Simulation summary

monoclinic Bi2STeI2 [Pm], 2D sheet, 1L / TASK (remark: doubtful) / ionization energy: 6.45 eV
tetragonal CdSiP2 (cadmium silicon phosphide) [I-42d], (110) surface, d_slab = 6.0 Å / DFT (r2SCAN) / electron affinity: 4.67 eV